Computed values

- 2H-ScCuO2 (P63/mmc), (11-20) surface, 8.0 Å film: HSEsol ionization energy 4.85 eV